Computed values

| compound | symmetry | case | method | remark | conduction-band effective mass [m0] |
|---|---|---|---|---|---|
| InGaO3 | Cm | - | SCAN | - | 0.29 |
| Pb$_3$HfTi$_2$O$_9$ | P$\bar{3}$m1, No. 164 | - | DFT (r2SCAN) | - | 0.74 |
| MgLaLuO$_4$ | I4mm, No. 107 | - | DFT (r2SCAN) | - | 0.55 |
| YSc$_2$In$_2$N$_5$ | R3m, No. 160 | (0001) plane strained biaxially by +1.5% | DFT-PBE | - | 0.59 |
| SnSi5Ge6 | P-4m2 | - | GFN1-xTB (tight binding) | doubtful: the gap is so narrow that the bands may be inverted | 0.36 |
| tetragonal BaSrHf2O6 | P4/mmm | ε_[110] = +1%, uniaxial | RPBE | - | 0.50 |
| Mg$_3$Zn$_2$O$_5$ | R$\bar{3}$m, No. 166 | (0001) plane strained biaxially by -4.5% | DFT-PBE | - | 0.34 |
| CoBr$_2$ | P$\bar{3}$m1, No. 164 | - | rVV10 | doubtful | 5.14 |
| In4SeS3 | Pm | +1.2% shear strain between [001] and [010] | WC | doubtful: the k-points may have missed a band edge, or a crossing of bands | 0.31 |
| ScZnInO$_4$ | R3m, No. 160 | +2.25% biaxial (11$\bar{2}$0) strain at constant perpendicular cell length | DFT-PBEsol | - | 0.24 |
| Zn4S3Se | P3m1 | +2% uniaxial strain along [11-20] | DFT-PBEsol | - | 0.15 |
| LiGaMo2O8 | P-1 | - | DFT-PBEsol | - | 3.65 |
| Mg$_6$S$_4$SeTe | P3m1, No. 156 | - | PBEsol+D3(BJ) | - | 0.23 |
| Pb$_4$Mg$_2$Se$_4$TeS | Amm2, No. 38 | - | RPBE | - | 0.22 |
| CaCo$_2$Se$_4$ | Fd$\bar{3}$m, No. 227 | - | WC | - | 0.42 |
| Pb$_2$SSe | C2/m, No. 12 | - | DFT (r2SCAN) | doubtful | 0.16 |
| TaNb$_2$AsO$_{10}$ | Amm2, No. 38 | - | DFT-PBE | - | 2.62 |
| MgZn$_7$O$_8$ | Pm, No. 6 | +1.6% biaxial (010) strain at constant perpendicular cell length | DFT-PBE | - | 0.17 |
| KO$_3$Br | R3m, No. 160 | - | DFT (r2SCAN) | - | 0.66 |
| RbLiSO | P3m1 | - | PBE+SOC | - | 0.92 |
| In$_8$Te$_2$Se$_5$S | - | isolated sheet, +3% in-plane uniaxial strain perpendicular to the shortest lattice vector, other dimensions fixed | DFT-PBEsol | - | 0.17 |
| In$_4$Ga$_4$SSe$_7$ | P3m1, No. 156 | +1.5% biaxial (0001) strain at constant perpendicular cell length | PBEsol+D3 | doubtful: the gap is so narrow that the bands may be inverted | 0.09 |
| Ge5SiN8 | F-43m | - | DFT (LDA) | - | 0.37 |
| Hf$_3$SnO$_8$ | Pmm2, No. 25 | +1% uniaxial deformation along [100] | DFT-PBE | - | 0.45 |
| HfGeSi$_2$O$_8$ | I$\bar{4}$m2, No. 119 | - | DFT-PBE | - | 0.36 |
| ZrTiO4 | Cm | -0.8% uniaxial strain along [010] | DFT (LDA) | doubtful | 3.44 |
| In$_2$Ga$_3$N$_5$ | C2, No. 5 | - | rSCAN | - | 0.11 |
| Mg$_2$Cd$_2$Te$_3$Se | C2, No. 5 | (001) plane strained biaxially by -1.5% | PW91 | - | 0.14 |
| ScPb$_2$SbO$_6$ | P4/mmm, No. 123 | -3% uniaxial deformation along [110] | DFT-PBEsol | - | 0.27 |
| RbLaO$_2$ | R$\bar{3}$m, No. 166 | - | MS2 | - | 0.66 |
| Mg$_2$ZnO$_3$ | P$\bar{3}$m1, No. 164 | (11$\bar{2}$0) plane strained biaxially by -1% | DFT-PBEsol | - | 0.31 |
| Na$_2$KInF$_6$ | Fm$\bar{3}$m, No. 225 | - | DFT (r2SCAN) | - | 0.61 |